Calculated properties

WO3 [Cc], (010) surface | r²SCAN | surface energy σ 0.88 J/m²
Sr<sub>3</sub>Al<sub>2</sub>O<sub>6</sub> [P2<sub>1</sub>2<sub>1</sub>2], (110) slab | r²SCAN | surface energy σ 1.12 J/m²
Li3AuCdAlAs3 [C2221], (311) surface | r²SCAN (remark: may be polar) | surface energy σ 0.52 J/m²
CaNi<sub>2</sub>O<sub>4</sub> [P2<sub>1</sub>/m], (010) slab | r²SCAN | surface energy σ 0.70 J/m²
SrPd<sub>2</sub>Ge [R-3m], (0001) slab | r²SCAN | surface energy σ 0.95 J/m²
Zn4B6O13 [I-43m], (211) surface | PBEsol | surface energy σ 1.27 J/m²
Po3Te2 [R-3m], (10-11) surface | r²SCAN+rVV10 | surface energy σ 0.34 J/m²
Cd<sub>2</sub>Ge<sub>3</sub>TeS<sub>5</sub> [Cc], (110) slab | r²SCAN | surface energy σ 0.21 J/m²
Co<sub>3</sub>Ge<sub>3</sub>Si<sub>4</sub> [Im-3m], (321) slab, no spin | r²SCAN | surface energy σ 1.29 J/m²
MgGeTe<sub>2</sub> [R-3m], (10-11) slab | r²SCAN+rVV10 | surface energy σ 0.46 J/m²
Li<sub>6</sub>Cd<sub>5</sub>SnSb<sub>4</sub> [I-4], (301) slab | r²SCAN+rVV10 | surface energy σ 0.57 J/m²
Mg<sub>2</sub>Cd<sub>2</sub>Te<sub>3</sub>Se [C2], (101) slab | r²SCAN+rVV10 | surface energy σ 0.44 J/m²